Computed values

Within rev-vdW-DF2, Li adatom on free-standing 1L 1H-TaS2 with one V_Ta point defect (where it lands) is found to have a Bader charge on the Li atom of 0.88 e, a Li magnetic moment (Hirshfeld) of 0.00 μ_B, a M_tot of 0 μ_B and a closest Li–S distance of 2.29 Å. Within r2SCAN+rVV10, Al single atom on pristine 1H-phase WS2 monolayer, free-standing (where it lands) (remark: the spin state depends on the k-mesh) is found to have an Al magnetic moment (Hirshfeld) of 0.00 μ_B and a M_tot of 1 μ_B. Within DFT-r2SCAN, an O atom (neighbours Ga at 1.85 Å (which has 4 O), Ga at 1.90 Å (3 O), Zn at 2.27 Å (5 O), In at 2.36 Å (5 O); 2.69 Å from the defect) at an O vacancy (charge +1; the missing O was bonded to 2 In and 1 Ga; nearest metals Ga at 1.9 Å, In at 2.1 Å, In at 3.0 Å, Ga at 3.7 Å and Ga at 3.7 Å) in amorphous InGaZnO4 (remark: a learned potential made the glass; it may ionize in a larger cell; this form is never the stable one in HSE06) is found to have a s-orbital spin population in the atom's PAW sphere of 0.014 electrons and an on-site p spin magnetisation within the PAW radius of 0.067 electrons. Within LAK + Landauer transport, Cl at the fcc Cu Σ13(431)[-111] STGB (substituting for Cu, 1.02 solute atoms per nm²) (remark: the same calculation in r2SCAN missed its lab check on pure metals' clean boundaries; may not be converged) is found to have a segregation-induced change in GB specific resistance of 0.148 fΩ m², a RA product of 0.295 fΩ m², a 1 − T̄ (T̄ = mean electron transmission probability) of 25.4 % and a ballistic Landauer conductance per unit area of 0.8621 ×10¹⁵ S/m². the gas-phase reaction AuCl(NH3) → AuCl + NH3 was studied in a collision-limit estimate on ωB97M-V//PBE0-D3(BJ) (remark: not checked against measurements), where its upper bound on log10(k∞/s⁻¹) at 200 °C equals -2.6, its upper bound on log10(k∞/s⁻¹) at 300 °C equals 0.9 and its upper bound on log10(k∞/s⁻¹) at 400 °C equals 3.3. Within r2SCAN+rVV10, CO2 on mixed F/NH-terminated β-Si3N4(0001), 6.0 F and 6.0 NH per nm² (coverage 0.67 per nm², intact) is found to have a substrate deformation energy E_def,sub of 0.01 eV, an E_def(adsorbate) of 0.00 eV, an adsorbate-slab interaction energy, excluding deformation energies of -0.28 eV, a change in nonlocal dispersion energy on adsorption of -0.13 eV, a zero-point vibrational energy difference upon adsorption of 0.02 eV and a highest harmonic ν̃ of the adsorbate of 2409 1/cm. N absorbed interstitially just under the (0001) surface of Ru (1.7 N atoms/nm², most stable site 2.15 to 4.3 Å deep) was studied in rev-vdW-DF2 (remark: this method missed its lab check on pure metals), where its energy of absorption per N atom from NH3 gas with release of 3/2 H2 gas (negative if exothermic) equals 2.66 eV and its energy referenced to nitrogen adsorbed on the surface equals 3.04 eV. Interstitial Al in Al3Sc in Pm-3m (Al-Al dumbbell on Al's site, oriented about ⟨100⟩) was studied in RPBE + dilute-defect thermodynamics (remark: not checked against measurements), where its effective formation energy at 300 °C in the stoichiometric crystal equals 2.88 eV, its apparent activation energy of defect formation at 300 °C for a 0.2 at.% Al excess equals 2.51 eV and its apparent activation energy of defect formation at 300 °C for a 0.2 at.% Sc excess equals 3.26 eV.